First-principles data

DFT-PBEsol run on Zr2Ti2Ru3N7 in R3m finished: electronic density of states near the Fermi level (within about 0.4 eV) = 0.363 states/eV per atom
DFT-PBEsol run on Ta5Hf3N8 in Amm2 finished: electronic density of states near the Fermi level (within about 0.4 eV) = 0.323 states/eV per atom, Hill-averaged shear modulus G_H = 194.5 GPa, Young's modulus (Voigt–Reuss–Hill average) = 487.1 GPa, ν (Hill average) = 0.252, longitudinal sound velocity v_l (polycrystalline) = 6.263 km/s, v_t (polycrystal) = 3.604 km/s
HSE06+D3(BJ) run on Hf4S5Te3 in P3m1 finished: electronic density of states near the Fermi level (within about 0.4 eV) = 0.179 states/eV per atom
WC run on NiPt2Zr in I4/mmm finished: electronic density of states near the Fermi level (within about 0.4 eV) = 0.691 states/eV per atom
DFT (LDA) run on Co3RuNi4Si4 in P-1, +2% biaxial strain in the (100) plane, other dimensions held finished: electronic density of states near the Fermi level (within about 0.4 eV) = 0.834 states/eV per atom
MS-B86bl run on Ni8B3C in P422, +2.4% biaxial strain in (110), no Poisson relaxation finished: electronic density of states near the Fermi level (within about 0.4 eV) = 0.643 states/eV per atom
DFT-PBEsol run on Ir4SiGe in Pmn2_1, shear strain of +1.8% between the [100] and [001] directions finished: electronic density of states near the Fermi level (within about 0.4 eV) = 0.514 states/eV per atom, energy relative to the unstrained structure = 1.549 meV/atom, shear component of the stress tensor = 2.027 GPa
DFT-PBEsol run on AuCu3-type YTl3 in Pm-3m finished: electronic density of states near the Fermi level (within about 0.4 eV) = 0.514 states/eV per atom, highest Γ-point phonon frequency of the simulation cell = 137.2 cm-1
DFT (LDA) run on Fe2As2O7 in P21/c finished: electronic density of states near the Fermi level (within about 0.4 eV) = 0.484 states/eV per atom, spin polarisation near the Fermi level = -96.59 %, maximum local spin moment = 3.503 Bohr magnetons
DFT-PBEsol run on CrScO4 in I4_1/amd, input cell in Fddd, No. 70 finished: electronic density of states near the Fermi level (within about 0.4 eV) = 0.407 states/eV per atom, spin polarisation near the Fermi level = 89.28 %, energy relative to the I41/amd phase = 0.000 meV/atom
DFT (LDA) run on ScICl in P1, +1.5% biaxial strain in the (001) plane, other dimensions held (remark: doubtful: the average over energy may be far from the value at the Fermi level itself, and can even change the other way) finished: electronic density of states near the Fermi level (within about 0.4 eV) = 0.730 states/eV per atom
r2SCAN-L run on In6Pd2Ni2Ca in Amm2 finished: electronic density of states near the Fermi level (within about 0.4 eV) = 0.418 states/eV per atom
DFT-HSE06 run on Rh6SnPb in C2/m, C2/m order finished: electronic density of states near the Fermi level (within about 0.4 eV) = 0.753 states/eV per atom
rev-vdW-DF2 run on VHf4SSe9 in P3m1 finished: electronic density of states near the Fermi level (within about 0.4 eV) = 0.277 states/eV per atom, spin polarisation near the Fermi level = 59.81 %, maximum local spin moment = 1.329 Bohr magnetons
BEEF-vdW run on Ru2Cu7Al3 in I-4m2, +3% biaxial strain in the (001) plane finished: electronic density of states near the Fermi level (within about 0.4 eV) = 0.446 states/eV per atom, maximum local spin moment = 0.001 Bohr magnetons
mBEEF run on CuZrF6 in R-3 (remark: doubtful: the average over energy may be far from the value at the Fermi level itself, and can even change the other way) finished: electronic density of states near the Fermi level (within about 0.4 eV) = 0.335 states/eV per atom
DFT-r2SCAN run on PdPtFe6 in Cm (remark: doubtful: it relaxed to a cell whose proportions differ from the given one's by over 8%) finished: electronic density of states near the Fermi level (within about 0.4 eV) = 0.695 states/eV per atom, spin polarisation near the Fermi level = -63.25 %, maximum local spin moment = 3.108 Bohr magnetons
DFT-PBEsol run on Sc4BiSe3 in Cmmm finished: electronic density of states near the Fermi level (within about 0.4 eV) = 0.517 states/eV per atom, relative energy E_rel (reference: I4/mmm ordering) = -31.13 meV/atom
LAK run on PbPdS in Pca2_1 finished: electronic density of states near the Fermi level (within about 0.4 eV) = 0.239 states/eV per atom
DFT-PBEsol run on Nb4CoPtAl6 in P-3m1 finished: electronic density of states near the Fermi level (within about 0.4 eV) = 0.566 states/eV per atom
vdW-DF2 run on CrSb3Se6S2 in C2/m finished: electronic density of states near the Fermi level (within about 0.4 eV) = 0.322 states/eV per atom, spin polarisation near the Fermi level = -2.03 %, maximum local spin moment = 2.670 Bohr magnetons
GFN1-xTB (tight binding) run on Al2B5N4P3 in Imm2 finished: electronic density of states near the Fermi level (within about 0.4 eV) = 0.298 states/eV per atom
DFT-PBEsol run on Sn4ZnAlIn4Mg2 in I222, -1.5% (010) biaxial strain finished: electronic density of states near the Fermi level (within about 0.4 eV) = 0.372 states/eV per atom, average in-plane normal stress (+ tensile, − compressive) = -1.545 GPa
AM05 run on V4ZrHf in Cm finished: electronic density of states near the Fermi level (within about 0.4 eV) = 1.669 states/eV per atom